crystal  symmetry  system  functional  substitution energy [eV]
HfZr3C3N  R3m  Na substituting for Hf, 1 in 4  PBEsol  5.34